compound & symmetry & system & functional & result \\
\hline
(111) CdNi$_2$Sc$_6$ surface & #71 & treated as non-magnetic & r2SCAN & surface energy 1.38 J/m² \\
L21 SnCuNi$_2$ & - & - & r2SCAN & density 9.61 g/cm³; energy above competing phases 39 meV/atom; cohesive energy 4.21 eV/atom; states at Fermi level 0.51 per eV per atom \\
Cd3Ta6O11 & P-3m1 & - & HSE06 & theoretical least direct gap 1.16 eV \\
Y$_2$CS & #166 & - & HSE06 & theoretical least direct gap 0.70 eV \\